DFT results

rhombohedral Rh$_6$SrSe$_8$ (R$\bar{3}$, no. 148) by r2SCAN => bulk resistivity times mean free path along the axis where the product is largest 66.1 ×10⁻¹⁶ Ω m²